{"formula": "Sc8FeCu2", "sg": "C2/m", "case": "(110) surface, 4.5 Å film", "xc": "PBEsol+DMFT", "maximum PM-phase persistent d-shell moment [μ_B]": 0.037, "largest instantaneous d-electron local moment [μ_B]": 1.626, "m*/m_band": 1.005}
{"formula": "tetragonal Bi1 Mg8(100)", "sg": "I4/mmm", "case": "film thickness 19.4 Å", "xc": "SevenNet-0 (machine-learned potential)", "surface energy per unit area [J m-2]": 0.52}
{"formula": "rhombohedral ordered Hg0.25Zn0.75S0.625Se0.375", "sg": "R3m", "case": "Cl_Se center (site 1 of 3), 1/9 substitution", "xc": "r2SCAN+D3(BJ)", "remark": "doubtful: it includes the strain energy of another functional's geometry", "substitution energy [eV]": 0.97}
{"formula": "monoclinic Al2 Cu4 Zr3(100)", "sg": "C2/m", "case": "film thickness 8.7 Å", "xc": "GGA-PBEsol", "WF [eV]": 4.00}
{"formula": "rhombohedral As3 O12 Sb1 Sc4", "sg": "R3m", "xc": "GGA-PBEsol", "formation energy per atom [eV per atom]": -2.41}
{"formula": "rhombohedral Ca4 In3(11-20)", "sg": "R-3", "case": "film thickness 14.5 Å", "xc": "optPBE-vdW", "WF [eV]": 3.12}
{"formula": "rhombohedral ordered Ga0.5Al0.5Bi", "sg": "R3m", "xc": "LDA", "density of states within about 0.2 eV of the Fermi energy [states/eV per atom]": 0.056}
{"formula": "Mg3Zr", "sg": "P63/mmc", "case": "neutral Zr vacancy, 24-atom cell", "xc": "GGA-PBEsol", "density of states within about 0.4 eV of the Fermi energy [states/eV per atom]": 0.736}
{"formula": "tetragonal Ga1 Ni2 Si1(110)", "sg": "P4/mmm", "case": "film thickness 3.9 Å", "xc": "MS-PBEl", "remark": "doubtful: it includes the strain energy of another functional's geometry", "surface energy per unit area [J m-2]": 1.20}
{"formula": "rhombohedral Ba1 Ni3(11-20)", "sg": "R-3m", "case": "film thickness 12.2 Å", "xc": "HSE06", "theoretical band gap [eV]": 0.00}
{"formula": "BaNiGa2", "sg": "Cmcm", "case": "(001) surface, 14.1 Å film", "xc": "GGA-PBEsol", "surface energy per unit area [J m-2]": 0.97}
{"formula": "monoclinic Ge4 Ni3(001)", "sg": "C2/m", "case": "film thickness 4.7 Å", "xc": "PET-OMat-S (machine-learned potential)", "surface energy per unit area [J m-2]": 1.02}